When CuRu2OI6 (space group P2/c) is calculated with r²SCAN+rVV10, the formation energy per atom is -0.26 eV atom⁻¹. We ran r2SCAN meta-GGA on Ag2CrSi (space group P4mm) and found that its formation energy per atom is -0.07 eV atom⁻¹.